Calculations on the reaction GeH3C4H9(g) → GeH2C4H9* + H* (dissociative adsorption) at two neighbouring rebonded atoms at a step's foot (bare Si and bare Si) on Si(001)-(2×1) with SB steps having rebonded edges and H passivation away from the reaction site (A = 4.73 nm² per surface cell) with RPBE//r²SCAN+rVV10 (remark: r2SCAN+rVV10 missed its lab check on barriers; the saddle may be that of another motion) yield an Ea (relative to the adsorbed state) of 0.01 eV, a TS energy vs. separated reactants of 0.05 eV, an energy barrier of the reverse step of 2.09 eV and an overall energy barrier (largest rise from any state to a later one) of 0.05 eV.